Computed values

We ran DD-RSH-CAM on Si on Sb's site in Al8SbAs7 (F-43m) (an ordered alloy) (remark: this charge state isn't settled) and found that its distance from the Si atom to its nearest neighbour, Al (charge +1) is 2.41 Å and its displacement of the Si atom from the lattice site (charge +1) is 0.08 Å.

We ran DD-RSH-CAM on Si on Sb's site in Al4Sb3As (P-43m) (an ordered alloy) and found that its distance from the Si atom to its nearest neighbour, Al (charge 0) is 2.45 Å and its displacement of the Si atom from the lattice site (charge 0) is 0.03 Å.